{"formula": "Aurivillius-phase Bi2W2O9", "sg": "Pbcn, #60", "case": "tin substituting for bismuth (SnBi), defect formation energy minimized over growth conditions", "xc": "r²SCAN with HSE06 band edges", "defect formation energy at the valence band maximum (q = +1) [eV]": -1.07, "defect formation energy at the valence band maximum (q = 0) [eV]": 1.40, "defect formation energy at the valence band maximum (q = -1) [eV]": 3.61}
{"formula": "triclinic MgGa2TeSe3", "sg": "P1, #1", "case": "(001) facet, outermost layer a half-occupied layer of Ga, subsurface 2 Se, from the bulk band edges", "xc": "HSE06", "EA [eV]": 4.2}
{"formula": "B0.969Al0.031As", "sg": "F-43m", "case": "random alloy", "xc": "r²SCAN", "mean atomic volume [Å^3/atom]": 14}
{"formula": "CdSiP2", "sg": "I-42d", "case": "P on Cd's site", "xc": "r²SCAN with HSE06 band edges", "unpaired electron count at charge +3": 0.00, "unpaired electron count at charge +2": 1, "unpaired electron count at charge +1": 0.00, "unpaired electron count at charge 0": 1, "unpaired electron count at charge -1": 0.00}
{"formula": "T-phase Mg3Mn2Al18", "case": "(111) facet, outermost layer Mg, subsurface 3 Al", "xc": "r²SCAN", "workfunction [eV]": 4.1}
{"formula": "CoSbS3", "sg": "Pnma", "case": "Ni on Sb's site, in the growth that favours it most", "xc": "r²SCAN with HSE06 band edges", "formation energy (E_F = E_g/2) [eV]": 0.92}
{"formula": "tetragonal CuGa3P2Se2", "sg": "P-4m2, #115", "xc": "r²SCAN", "hull distance [meV per atom]": 8, "atomisation energy per atom [eV atom⁻¹]": 3.57, "density [g/cc]": 4.87}
{"formula": "GeSiS4", "sg": "I-4", "case": "S on Ge's site", "xc": "r²SCAN with HSE06 band edges", "PL FWHM (300 K, hole capture, initial charge -1) [eV]": 0.50}
{"formula": "hexagonal AcCl3", "sg": "P63/m, #176", "case": "(11-20) facet, outermost layer Cl, subsurface Cl", "xc": "r²SCAN+rVV10", "Cl surface-atom displacement along the outward normal, referenced to the slab center [Å]": -0.08}
{"formula": "MgMnGa4Se8", "sg": "P-4", "case": "(102) surface, ending in MgGa2Se3 over Se and, on the other side, ending in Se over MnGa2Se3", "xc": "r²SCAN+rVV10", "mean surface energy γ [J m-2]": 0.67, "height of occupied surface states above the valence-band maximum (VBM) [eV]": 0.77, "mean tensile surface stress τ (in-plane average) [N/m]": 0.2}
{"formula": "diamond-cubic Ge", "sg": "Fd-3m", "case": "Ga on Ge's site next to interstitial Li", "xc": "HSE06", "E_b (isolated defects minus complex) for (Ga_Ge–Li_i)⁰ from Ga_Ge⁻ + Li_i⁺ [eV]": 0.38}
{"formula": "Chevrel-phase LaMo6Se8", "case": "neutral vacancy on the lanthanum sublattice (VLa), at the La-rich extreme", "xc": "r²SCAN", "E_form [eV]": 5.2}